| compound | symmetry | functional | remark | calculated band-gap energy [eV] | expt. |
|---|---|---|---|---|---|
| Si3As4 | P-43m | DFT-r2SCAN | - | 0.7 | - |
| FeSc2TaS6 | No. 162 | HSE06+D3 | - | 0.1 | - |
| Cr3Ni3Pd | No. 65 | DFT-r2SCAN | - | 0.0 | - |
| AgSnF5·H2O | No. 7 | DD-RSH-CAM with spin-orbit coupling | - | 7.6 | - |
| Rh2PtSn | No. 59 | DFT-r2SCAN | - | 0.0 | - |
| TeO2 | No. 122 | r²SCAN+D4 | - | 2.5 | TeO2 (α, P41212): optical gap = 3.75 eV |
| SrGa2BiAs | No. 11 | r²SCAN+rVV10 | without spin-orbit coupling | 0.0 | - |
| Hf3Cr2GaN | No. 227 | DFT-r2SCAN | - | 0.0 | - |
| CaV2O6 | No. 12 | DFT-HSE06 | - | 4.4 | - |
| CsAsTe | No. 82 | DFT-HSE06 | - | 1.9 | - |
| NaCaCoF6 | No. 150 | r²SCAN+U | - | 2.4 | - |
| ordered Mg0.5Zn0.5Se | No. 160 | DFT-HSE06 | - | 2.7 | - |